Calculated properties

| compound | space group | method | volume per atom [A^3/atom] |
|---|---|---|---|
| cubic HfIr2Mg | Fm-3m | PET-OMAD-S (machine-learned potential) | 16 |
| trigonal As5Ga5InSb | P3m1 | PET-OMat-S (machine-learned potential) | 26 |
| rhombohedral NaSSbSe | R3m | r2SCAN | 25 |
| cubic HgKRbTe | F-43m | AM05 | 36 |
| trigonal MgTe2Zn | P-31m | OFR2 | 24 |
| orthorhombic Al2GaSb3 | Imm2 | MACE-MPA-0 (machine-learned potential) | 30 |
| Cs2ZnSi | Cmcm | SCAN | 38 |
| triclinic Al3CdGaO8Zn | P-1 | r2SCAN+D3(BJ) | 10 |
| GeSiC2 | R3m | PET-OMAD-S+D3(BJ) (machine-learned potential) | 11 |
| monoclinic Na2SbTe4Y | P2/m | PBEsol | 31 |
| trigonal LaY | P-3m1 | r2SCAN-L | 36 |
| monoclinic GaInN2 | P2/m | PET-MAD-S 1.6 (machine-learned potential) | 11 |